Computed values

We ran revPBE0 on Pb$_{3}$Hg$_{2}$S$_{4}$Te (Imm2, orthorhombic) and found that its calculated bandgap is 2.06 eV.
As measured, S (α, orthorhombic, Fddd) has a refractive index of 2.0377 (at 589 nm, orthorhombic). We ran r2SCAN+D3(BJ) on cyclohexasulfur (S) and found that its energy at which optical absorption first reaches 10 per micrometre is 3.187 eV, its reflectivity at 589 nm is 21.16 %, its n at 589 nm is 2.704, its k at 589 nm is 0.001, its n at 193 nm is 1.455 and its k at 193 nm is 1.307.
We ran LDA on Cu2 Hg1 S2 Se1 Sn1 Te1 (Cm) and found that its density of states N(E) averaged over approximately E$_{F}$ ± 0.2 eV is 0.098 states/eV per atom.
We ran PBEsol on MoTlBr6 (Fm-3m) and found that its density of states N(E) averaged over approximately E$_{F}$ ± 0.2 eV is 0.905 states/eV per atom, its spin polarisation of the electronic states near the Fermi level is 99.73 % and its maximum local spin moment is 0.808 Bohr magnetons.
We ran MACE-MPA-0 (machine-learned potential) on Fe$_{7}$Ga (I4/mmm, tetragonal) and found that its elastic tensor component C$_{44}$ is 121.0 GPa, its VRH Poisson's ratio is 0.305, its polycrystalline longitudinal sound velocity is 6.069 km s⁻¹, its transverse elastic wave velocity in the polycrystal is 3.212 km s⁻¹ and its Θ$_{D}$ (elastic) is 465.7 K.
We ran PET-MAD-S 1.6 (machine-learned potential) on Ag$_{2}$Au$_{2}$Sn (P3m1, trigonal) and found that its ΔE$_{f}$ is 0.11 eV/atom.
When Ta$_{2}$WCo$_{5}$Ni$_{4}$ (Pmm2, orthorhombic) is calculated with vdW-DF-C09, the density of states N(E) averaged over approximately E$_{F}$ ± 0.4 eV is 0.632 states/eV per atom.
We ran PET-MAD-S 1.6 (machine-learned potential) on Ba$_{6}$Bi$_{3}$N$_{2}$ (I4/mmm, tetragonal) (uniaxially strained by +1% along [110]) and found that its mean atomic volume is 37.8 Å³/atom.